Simulation summary

Formula	Space group	System	Theory	Remark	Result
amorphous InGaZnO4 of low density (4.75 g/cm³)	-	O atom (bonded to 3 In and 1 Zn; 3.35 Å from the defect) at an O vacancy (charge +2; the missing O was bonded to 2 In and 1 Zn; nearest metals In at 2.2 Å, Zn at 2.3 Å, In at 2.4 Å, Ga at 3.2 Å and In at 3.5 Å)	LAK on r2SCAN geometries	such values missed their lab check; a learned potential made the glass; includes a lasting rearrangement of the glass	quadrupole coupling C_Q of ¹⁷O -2.12 MHz
beta-Si3N4	P63/m	Ti_Si	DD-RSH-CAM	less sure for a partly filled d or f shell; a charge may not be stable; the carriers may be the host's own; this method missed its lab check	transition level above valence band (-2/-3) 6.79 eV; transition level below conduction band (-2/-3) 0.09 eV
monoclinic HfO2	-	P_O, on the O site with 3 Hf neighbours at a mean 2.08 Å, net spin 1 μB at charge +2 and 0 μB at charge +1, in a metastable form at charge +1	DD-r2SCAN	it has rearranged away from the named sites; one charge is never the lowest (negative U)	mass-weighted displacement ΔQ between the charge states (+2/+1) 2.38 amu^½ Å; largest displacement of an atom between the charge states (+2/+1) 0.19 Å
Se + Hg system (two neutral atoms in free space)	-	lowest electronic state found, spin-unrestricted	scalar-relativistic r2SCAN	spin-contaminated, so the true ground state's may differ	net number of unpaired spins (0.35 Å apart) 0.00; net number of unpaired spins (0.6 Å apart) 0.00; net number of unpaired spins (0.7 Å apart) 0.00
amorphous mixed oxide of indium, gallium and zinc in the atomic proportions 1:2:1	-	O atom (bonded to 1 In and 2 Ga at 1.84 to 2.13 Å), defect-free, quenched sample 2	HSE06 on r2SCAN geometries	such values missed their lab check; a learned potential made the glass	quadrupole coupling C_Q of ¹⁷O 4.57 MHz
aqueous cleavage of the P-O bond of PO(OH)2-OSi(OH)3 (a cluster model of phosphosilicate glass) by HF with H3O⁺	-	3 further explicit waters, etchant at 1 mol/L, its parts already together, associative path	ωB97M-V/SMD//B3LYP-D4	this method missed its lab check	electronic energy of the product complex relative to the separated reactants -74.9 kJ/mol
rutile SnO2	P42/mnm	Ta_Sn, charge +1, no free-carrier scattering, 1e20 defects/cm³, averaged over directions	r2SCAN + T-matrix and Boltzmann transport	this method missed its lab check on dopants that give free carriers; the defect's scattering is probably a little low	reduction of the lattice thermal conductivity at 300 K 21 %; added thermal resistivity at 300 K 5.7 m K/kW
sinoite (Si2N2O)	-	Va_Si, charge -1, spin 1/2, about C1 symmetry, nucleus: N with 2 Si at 1.71 Å, with the most spin	hybrid DFT (HSE06)	this charge is never the stable one	isotropic ¹⁴N hyperfine coupling a 26.9 MHz; axial ¹⁴N hyperfine coupling b (A∥ = a + 2b) 39.2 MHz; quadrupole coupling eQVzz/h of ¹⁴N 5.43 MHz; field-gradient asymmetry η 0.45; net spin on the atom (in its Voronoi cell) 0.854 electrons; net s spin on the atom (in its PAW sphere) 0.020 electrons
Si substituting for Ni at the coincidence interface of NiAl(110) with Si-terminated 3C-SiC(111)	-	most stable site, one solute atom per 1.16 nm², matched at 10:14 surface cells, rotated by 10.9°, SiC strained by 1.4% and -0.6%	DFT (r2SCAN)	an idealized interface, with no sites tried inside the SiC	Voronoi volume of the Si solute 14.5 Å³
the reaction MoOBr* → MoBr* + O* on Mo(111)	-	-	optB88-vdW//rev-vdW-DF2	this method puts whole depositions too far uphill	reaction energy (each species adsorbed separately) 0.12 eV
gaseous AlOCl⁻	-	doublet, anion of: chlorooxoaluminium	ωB97X-D3(BJ)	-	harmonic wavenumber (mode 1 of 3 in ascending order) 197 cm-1; harmonic wavenumber (mode 2 of 3 in ascending order) 384 cm-1; harmonic wavenumber (mode 3 of 3 in ascending order) 990 cm-1
the gas-phase dissociative electron attachment e⁻ + Si(OH)(OMe)3 → Si(OH)(OMe)2 + OCH3⁻	-	-	B2GP-PLYP-D3(BJ)//ωB97X-D3(BJ)	not checked against measurements	thermochemical threshold energy at 0 K 3.81 eV
clean Cu(111) vs. amorphous HfO2 with 6.7 OH/nm²	-	initial uptake of (cyclopentadienyl)tris(dimethylamido)hafnium after the inhibitor (dimethylamino)trimethylsilane (100 Pa; a full layer wherever it stays), precursor at 10 Pa	transition-state theory on optB88-vdW//r2SCAN+rVV10 (no better than guessing on published processes)	r2SCAN+rVV10 missed its lab check on sticking probabilities; first steps on ideal surfaces, not a film's selectivity; one patch of a glass that a learned potential made; this approach missed its lab check on selectivity; uptake on Cu(111) may be too high; uptake on HfO2 is rough	log10 of the uptake rate on Cu(111) over that on HfO2 (150 °C) 22.4; log10 of the uptake rate on Cu(111) over that on HfO2 (250 °C) 19.5
insertion channel of the gas-phase SiF2 + Ga(CH3)3 reaction leading to Ga(SiF2CH3)(CH3)2	-	-	CCSD(T)//ωB97X-D3(BJ)	-	reaction enthalpy at 298 K -153.2 kJ/mol
surface-bound Al(N(CH3)2)3Br on Al3Ti(110) with aluminum termination	-	-	r2SCAN+rVV10//rev-vdW-DF2	the same calculation in rev-vdW-DF2 missed its lab check	formation energy (against Al(s), HBr(g), CH4(g), NH3(g) and H2(g)) 1.60 eV
Ti-doped t-Hf0.5Zr0.5O2 (P42/nmc, 6.25% Ti on cation sites)	-	clamped to the polar phase's (001) plane at -1% biaxial strain, in its own lowest orientation, one quasi-random Hf15Zr15Ti2O64 cell	r2SCAN+rVV10	-	volume per cation site 32.80 Å³; mean in-plane stress (positive if tensile) -5.1 GPa